DFT results

We ran PBE+D3(BJ) on Cl6IrNi (C2, no. 5) and found that its volume is 21.6 Å³ per atom. We ran PBE+U on Ni2O6S (P42/mnm, no. 136) and found that its volume is 9.4 Å³ per atom. We ran GFN1-xTB (tight binding) on ordered Zr0.25Ti0.75O2 (Cm, no. 8) (at 5 gigapascals) and found that its volume is 11.0 Å³ per atom. When Cl2MoP2V (P-6m2, no. 187) is calculated with LDA, the volume is 15.7 Å³ per atom.